Formula & Symmetry & Case & Functional & Result \\
\hline
monoclinic Mg2MnIBr5 & Cm, No. 8 & spins alternating (001) planes & DFT (r2SCAN) & net moment 0.0 μB/atom \\
monoclinic C8H8BrNO2 & P2_1, No. 4 & +4.5% shear strain between [100] and [010] & HSE06+D3(BJ) & computed smallest direct gap 3.582 eV \\
trigonal Mg3Hg3S4Te2 & P3m1, No. 156 & - & DFT-PBEsol & computed band gap 0.0 eV \\
cubic Be3HgTe4 & P-43m, No. 215 & - & DFT (r2SCAN) & volume 26 Å³/atom \\